{"formula": "bare TiN(100)", "case": "W atom (in C5O5W; bonded to 5 C, and to Ti of the surface) of the adsorbed product of the step W(CO)6 → W(CO)5* + CO*, coverage 0.86 per nm²", "xc": "RPBE ΔSCF on r2SCAN+rVV10 geometries", "remark": "its lab check passed, but had no case like this; the program warned about the relaxation's electronic state; its calibration, in a metal, may not carry over; the product may have lower forms; less sure for a transition metal in a compound", "W 4f7/2 core-level binding energy (CLBE, Fermi-level reference, aligned to one measured peak) [eV]": 31.23}